Calculated properties

BiSbTe3, freestanding sheet, bilayer, one layer rotated by 180°, Te directly above Bi; GLLB-SC; calculated E_gap 0.93 eV
CoPdNi2Ge2Si2 (Pm), superlattice with a 1 + 1 repeat; PBEsol; atomic volume 13.0 Å3/atom
TiGeSi (F222); SevenNet-l3i5 (machine-learned potential); atomic volume 15.0 Å3/atom
LuAuGe (P63mc); PBEsol; electronic DOS in a window of about ±0.4 eV centered on the Fermi energy 0.160 states/eV per atom
In2AlGaAsSb3 (Pm), superlattice with a 2 + 2 repeat; MACE-MPA-0+D3(BJ) (machine-learned potential); E_form -0.10 eV/atom
Cs4PdPtC4 (P-3m1), superlattice with a 2 + 2 repeat; PET-MAD-S 1.6 (machine-learned potential); E_form -0.15 eV/atom
BInP2 (P-4m2); HSE06@PBE; calculated E_gap 0.80 eV
SnGeSeS (Cm), superlattice with a 4 + 4 repeat; PBEsol; atomic volume 23.4 Å3/atom
platinum(IV) selenide, freestanding sheet; r2SCAN+rVV10; conduction band minimum below the vacuum level 4.42 eV
Cd2MnNiO4 (P3m1), superlattice with a 1 + 1 repeat; LDA (remark: not the ground state); magnetization M 0.81 μ_B/atom
TiAu (P-3m1), superlattice with a 4 + 4 repeat; PBE; calculated density 11.47 g/cm³; average nearest-neighbor distance 2.843 Å; cell parameter a 2.960 Å; c-axis lattice parameter 18.67 Å; mean Au–neighbor distance (12 nearest neighbors) 2.953 Å; mean Ti–neighbor distance (12 nearest neighbors) 2.901 Å
MnFeNi2 (I4/mmm); MEAM (force field) (remark: doubtful: it relaxed to a cell whose proportions differ from the given one's by over 8%); atomic volume 11.6 Å3/atom
Mn6AgZnN2 (P4/mmm); PBE (remark: doubtful: it includes the strain energy of another functional's geometry); E_form -0.08 eV/atom
Hf2PtAl (Pmmm); LAK (remark: doubtful: it includes the strain energy of another functional's geometry); E_form -0.66 eV/atom
TaSTe, freestanding sheet, bilayer, one layer rotated by 180°, S directly above Te; LDA; electronic DOS in a window of about ±0.2 eV centered on the Fermi energy 0.709 states/eV per atom
SnBiSbTe4, freestanding sheet; HSEsol (remark: doubtful: the step to a band edge, which was taken from another method's bands, may not hold here); valence band maximum below the vacuum level 5.43 eV